orthorhombic Pd<sub>6</sub>NiFe<sub>2</sub> in Fmmm was studied in r2SCAN meta-GGA, where its ΔE<sub>f</sub> equals -0.16 eV atom⁻¹.